1. freestanding Hf0.5Zr0.5O2 membrane with (001) faces and 6 cation layers, derived from the polar oIII polymorph (Pca2_1), polar axis c, Hf and Zr in alternate planes, 1×2 cell, with 2 × (OH⁻ added on the positive face and H⁺ added on the negative face), doped with 1 N for O and 1 F for O per 53 Å² cell, dopants in the middle layers: PBEsol on r2SCAN+rVV10 geometries (remark: not checked against measurements; sensitive to the arrangement of H; its sign can depend on which middle layer the dopants took) dopant-induced shift in the vacuum-level step ΔE_vac (P+ surface minus P− surface) -0.22 eV